{"formula": "aqueous [Cd(H2O)7]²⁺ ion", "case": "capped trigonal prismatic, singlet", "xc": "ωB97M-V/SMD//B3LYP-D4 with no outer waters", "lowest Cd–OH2 Wiberg bond index": 0.08, "greatest Cd–O_w Wiberg index among the water ligands": 0.10}